TlPS3 (Immm), (1 1 0) surface plane, 10.2 Å slab / HISS / computed Eg (direct) 3.436 eV
W2TiSi2C5 (R3m), neutral W antisite on the Si site (site 1 of 2), cell size N_atoms = 40 / hybrid DFT (HSE06) / electronic DOS in a window of about ±0.4 eV centered on the Fermi energy 0.261 states/eV per atom
β-HfMo2O8 (C2/c) / DFT (PBEsol) / V/N 12.7 A^3/atom
Bi2Sb2STe5 (P-1), P substituting for Sb, substitution level 1/6 / r2SCAN+D3(BJ) / computed maximum gap around the Fermi energy 0.455 eV / computed occupied-unoccupied gap 0.455 eV
Ag5F4Br (I4/m) / DFT (PBEsol) (remark: without LO-TO splitting) / highest Γ-point phonon frequency 263 cm-1
BiSbTe3, neutral Bi antisite on the Sb site in a sheet, cell size N_atoms = 20 / PBE0@PBE / computed maximum gap around the Fermi energy 1.844 eV / computed occupied-unoccupied gap 1.844 eV
BaCuSn2 (Cmcm), (0 0 1) surface plane, 9.2 Å slab / DFT (r2SCAN) / γ_surf 0.70 J/m2
TiSi (Cmmm), (0 1 0) surface plane, 12.4 Å slab / DFT (PBEsol) / vacuum work function 3.64 eV